Calculated properties

## Cu(hfac)(cod) adsorbed on Al-terminated θ-CuAl2(001) precovered with 15.9 Al per nm², 1.83 nm² cell, cod: 1,5-cyclooctadiene, hfac: hexafluoroacetylacetonate
rev-vdW-DF2 results
remark: the surface itself rearranges
internal Cu-O bond length of the adsorbate: 2.09 Å
r$_{max}$(C–F), adsorbate-internal bonds: 1.37 Å